Computed values

wurtzite aluminum nitride (P6_3mc), C_N, charge 0, spin 1/2, about Cs symmetry, nucleus: Al with 3 N at 1.89 Å and 1 C at 1.93 Å, 1.93 Å from the atom with the most spin / DD-PBE0 on HSE06 geometries / ²⁷Al quadrupolar coupling constant -5.06 MHz / spin density integrated over the atom's Voronoi cell 0.004 electrons
alpha-alumina, Mg_Al, charge 0, spin 1/2, about C1 symmetry, nucleus: Al with 6 O at 1.83 to 1.98 Å, 1.87 Å from the atom with the most spin / PBEsol on HSE06 geometries / ²⁷Al quadrupolar coupling constant -2.67 MHz / spin density integrated over the atom's Voronoi cell -0.004 electrons